DFT results

PBEsol run on MgGa2SeS2Te (space group P1, no. 1) finished: polycrystalline longitudinal elastic wave velocity v_l = 3.888 km s⁻¹, transverse sound velocity v_t of the polycrystalline aggregate = 2.151 km s⁻¹, elastic-constant Debye temperature T_D = 244.2 K